r²SCAN run on Ta2Ir2GaAs (tantalum iridium gallium arsenide) in I-42d, no. 122, (112) surface plane (remark: may be polar) finished: surface energy = 2.11 J/m2
r2SCAN+U run on LiNiVO4 in P4122 finished: formation energy = -2.13 eV/atom
r²SCAN run on Co2SiP5 in C2/m, no. 12 finished: bulk modulus = 150 GPa
r²SCAN run on Sc4TaC4 (scandium tantalum carbide) in C2/m, no. 12 (remark: the magnetic order is undecided) finished: largest atomic moment = 0.07 μB, magnetisation = 0.09 T, size of the spin polarisation at Fermi level = 10 %
r²SCAN run on KCaSF in Pnma, no. 62 finished: magnetic moment = 0.00 μB/atom
r²SCAN run on Sr3GeO in P63/mmc, (21-31) surface (remark: may be polar) finished: surface energy = 0.72 J/m2
r²SCAN run on Li3Ag2AuGa4Al2O12 in C2/m finished: magnetic moment = 0.00 μB/atom
band alignment in G0W0 (on r2SCAN's bands) run on (001)-oriented RbPb2I4Br surface in I4/mcm, no. 140, against: water (remark: about 0.9 eV more on a face of like energy; the crystal distorts in a learned potential) finished: ionisation energy by G0W0 = 6.30 eV, electron affinity by G0W0 = 2.57 eV, margin for making oxygen at pH 7 by G0W0 = 1.04 eV
RPBE run on La2NiSi2 (lanthanum nickel silicide) in Cmcm, no. 63, (010) surface plane (remark: on (010)) finished: barrier to splitting gaseous N2 in RPBE = 0.00 eV
r²SCAN run on Ti33Ge2Si13 in F222, no. 22 finished: largest atomic moment = 0.32 μB, size of the spin polarisation at Fermi level = 3 %
r2SCAN+rVV10 run on NbReO6 (niobium rhenium oxide) in P2_1/m, no. 11 finished: density = 5.90 g/cm³, energy above competing phases = 10 meV/atom, cohesive energy = 6.19 eV/atom
r²SCAN run on La3Ta3N8 (lanthanum tantalum nitride) in Pc, no. 7, (001) surface plane finished: surface energy = 1.34 J/m2
r2SCANh run on Ba39TcBi16O16 (barium technetium bismuth oxide) in I4/mmm, no. 139 (remark: the magnetic order is undecided) finished: magnetic moment = 0.07 μB/atom
r2SCAN+rVV10 run on KLaTeSe in R3m, no. 160 finished: density = 4.57 g/cm³, energy above competing phases = 11 meV/atom, cohesive energy = 4.50 eV/atom
r2SCAN, quasi-harmonic to first order run on alpha-Fe2O3 in R-3c finished: mean linear thermal expansion at 300 K by r2SCAN = 8.0 10⁻⁶/K, mean linear thermal expansion from 300 to 1000 K by r2SCAN = 9.5 10⁻⁶/K, mean Grüneisen parameter at 300 K by r2SCAN = 1.53, thermal pressure coefficient at 300 K by r2SCAN = 4.93 MPa/K [expt.: linear thermal expansion coefficient = 12.31 10⁻⁶/K (α, 298 to 1273 K), Grüneisen parameter = 1.99 (hematite, 298 K)]
r2SCAN+rVV10 run on (0001)-oriented SiB5CP5 surface in P3m1, no. 156 (remark: may be polar) finished: surface energy = 2.65 J/m2
r2SCAN+rVV10 run on ordered Mg0.25Cd0.75Te in I-42m, no. 121 finished: density = 5.28 g/cm³, energy above competing phases = 2 meV/atom, cohesive energy = 2.62 eV/atom
the study of doping limits (r2SCAN, against HSE06's band edges) run on Ag4SiO4 (silver orthosilicate) in P4_2/n, no. 86 finished: p-type doping limit above the valence-band top = -0.54 eV, n-type doping limit below the conduction-band bottom = -0.12 eV
RPBE run on TmNi4P2 (thulium nickel phosphide) in P4_2/mnm, no. 136, (211) surface plane finished: adsorption energy of H by RPBE = -0.57 eV, adsorption energy of CH3 by RPBE = 0.67 eV, adsorption energy of H less that of CH3 by RPBE = -1.24 eV
r²SCAN run on CuPS in P2_13, no. 198 finished: density = 4.43 g/cm³, energy above competing phases = 211 meV/atom, cohesive energy = 3.50 eV/atom, states at Fermi level = 0.51 per eV per atom
PBEsol run on Ti5N4 (titanium nitride) in I4/m, no. 87 finished: magnetic moment = 0.00 μB/atom
r²SCAN run on Hf7Rh2B11 (hafnium rhodium boride) in Cmcm, no. 63 finished: magnetic moment = 0.00 μB/atom
r²SCAN run on Bi4Si3O12 in I-43d, neutral O vacancy finished: change of the net moment by a vacancy = 0.00 μB
r2SCAN+rVV10 run on CsNa2TlSiO4 in Ima2, no. 46 finished: density = 5.24 g/cm³, cohesive energy = 4.49 eV/atom
r2SCAN+U+rVV10 run on (011)-oriented Ni(BF4)F surface in Pnma, no. 62 finished: surface energy = 0.39 J/m2
G0W0 with spin-orbit coupling run on Sr7Mg4Cd13As16 in P3m1 finished: calculated band gap = 1.06 eV
HSE06 run on Lu2Si4CN6 in P2_1/c, no. 14 finished: calculated band gap = 4.58 eV
r²SCAN run on Ru4AlGe3 (ruthenium aluminum germanide) in Pmmm, no. 47 finished: formation energy = -0.38 eV/atom
HSE06 run on LiCdBeGaO4 in Pc, no. 7 finished: calculated band gap = 3.92 eV
r²SCAN run on Zr8O3N2 in C2/m, (22-1) surface finished: surface energy = 1.82 J/m2
r²SCAN run on Fe8AuB8 (iron gold boride) in Pmmn, no. 59, (001) surface plane, slab: large finished: adsorption energy of F by r2SCAN = 0.31 eV
RPBE run on (110)-oriented half-Heusler NiZnSb surface finished: adsorption energy of CO by RPBE = -1.19 eV